## a free-standing (010) film of 6 cation layers cut from monoclinic (P21/c) Hf0.5Zr0.5O2, Hf and Zr in alternate planes, with 1 × (3 O replaced by 2 N) on each face per 27 Å² cell
HSE06 on r2SCAN+rVV10 geometries results
remark: not checked against measurements; the k-mesh can miss a band edge
depth of the bulk conduction band minimum below the higher of the two surface vacuum levels: 3.60 eV
bulk-based EA of the surface with the lower E_vac: 1.33 eV

## freestanding anatase-phase (I41/amd) TiO2 nanosheet with (001) faces and 6 cation layers, 2×2 cell, with 1 × (O replaced by 2 F) on each face per 57 Å² cell
one-shot HSE06 on r2SCAN+rVV10 orbitals and geometries results
remark: not checked against measurements; one-shot gaps come out too wide in this compound; the k-mesh can miss a band edge
Eea relative to the bulk conduction-band edge (mean of both sides): 4.63 eV

## free-standing HfO2 slab (parent phase: antipolar orthorhombic Pbca, orientation: (010), cation layers: 6), 10.0 x 5.2 x 5.0 Å reference cell for hkl, uncovered surfaces
one-shot HSE06 on r2SCAN+rVV10 orbitals and geometries results
remark: not checked against measurements; the k-mesh can miss a band edge
Eea relative to the bulk conduction-band edge (mean of both sides): 3.87 eV

## substrate-free (100) film of beta-Ga2O3 (C2/m) made up of 6 cationic layers, 2×1 slab with NH3 adsorbed on both sides, 2 per 35 Å² on each, indexed to a 12.2 × 3.0 × 5.8 Å cell
one-shot HSE06 on r2SCAN+rVV10 orbitals and geometries results
remark: not checked against measurements; some molecules are loosely bound and turn easily; sensitive to the arrangement of H; the k-mesh can miss a band edge
Eea relative to the bulk conduction-band edge (mean of both sides): 1.92 eV

## a free-standing (001) film of 7 cation layers cut from tetragonal (P42/nmc) ZrO2, indexed on a 3.6 × 3.6 × 5.2 Å cell, bare
r2SCAN+rVV10 results
remark: not checked against measurements; the k-mesh can miss a band edge
Eea relative to the bulk conduction-band edge (mean of both sides): 3.55 eV

## 10-cation-layer free-standing (11-20) slab of hexagonal wurtzite ZnO (P63mc), double-sided NH3 adsorption, 1 per side per 29 Å² cell
one-shot HSE06 on r2SCAN+rVV10 orbitals and geometries results
remark: not checked against measurements; sensitive to the arrangement of H; the k-mesh can miss a band edge
Eea relative to the bulk conduction-band edge (mean of both sides): 2.79 eV